Computed values

When Pb3MgSnS5 (I4mm, tetragonal) (+2% biaxial strain in the (100) plane) is calculated with PBEsol, the energy relative to the unstrained cell is 5.298 meV/atom and the mean in-plane stress, positive in tension is 1.718 GPa. When YInGa2O6 (R3) (+3% biaxial strain in the (10-10) plane) is calculated with SevenNet-0 (machine-learned potential), the energy relative to the unstrained cell is 14.24 meV/atom and the mean in-plane stress, positive in tension is 6.053 GPa. When LaBiFe2O6 (R32, rhombohedral) (-0.8% biaxial strain in the (0001) plane) is calculated with SevenNet-0 (machine-learned potential), the energy relative to the unstrained cell is 1.369 meV/atom and the mean in-plane stress, positive in tension is -2.208 GPa. When NiFe (Fmmm, orthorhombic) (-2% uniaxial strain along [100]) is calculated with SevenNet-0 (machine-learned potential), the energy relative to the unstrained cell is 1.789 meV/atom and the uniaxial stress, positive in tension is -2.482 GPa. We ran GFN1-xTB (tight binding) on RuCo2NiSi8 (R3m, rhombohedral) (-3% uniaxial strain along [0001], other dimensions held) and found that its energy relative to the unstrained cell is 6.825 meV/atom and its uniaxial stress, positive in tension is -5.450 GPa. We ran PET-MAD-S 1.6 (machine-learned potential) on Ba2Sb (I4/mmm, tetragonal) (+1.8% shear strain between [110] and [001]) and found that its energy relative to the unstrained cell is 0.616 meV/atom and its shear stress is 0.261 GPa. When ordered MoS1.25Se0.75 (Pm, monoclinic) (-1.6% biaxial strain in the (001) plane) is calculated with PET-OMAD-S+D3(BJ) (machine-learned potential), the energy relative to the unstrained cell is 7.640 meV/atom and the mean in-plane stress, positive in tension is -4.542 GPa. When NbAs2 (C2/m) (+0.5% uniaxial strain along [100]) is calculated with PET-OMat-S+D3(BJ) (machine-learned potential), the energy relative to the unstrained cell is 0.334 meV/atom and the uniaxial stress, positive in tension is 1.188 GPa. We ran PBEsol on Ni3Sn2Bi2 (C2/m, monoclinic) (-3% biaxial strain in the (010) plane) and found that its energy relative to the unstrained cell is 15.63 meV/atom and its mean in-plane stress, positive in tension is -4.831 GPa. We ran PBE on ordered Sn1.5GeSi0.5N4 (Pm, monoclinic) (+1.5% uniaxial strain along [100]) and found that its energy relative to the unstrained cell is 1.210 meV/atom and its uniaxial stress, positive in tension is 1.949 GPa. When ordered Zn0.25Cd0.75Te (P-43m, cubic) (-3.6% uniaxial strain along [110]) is calculated with MACE-MPA-0 (machine-learned potential), the energy relative to the unstrained cell is 5.594 meV/atom and the uniaxial stress, positive in tension is -1.444 GPa. We ran PET-MAD-S 1.6+D3(BJ) (machine-learned potential) on WCrS2Se2 (P3m1) (-1% biaxial strain in the (0001) plane) and found that its energy relative to the unstrained cell is 2.895 meV/atom and its mean in-plane stress, positive in tension is -2.530 GPa.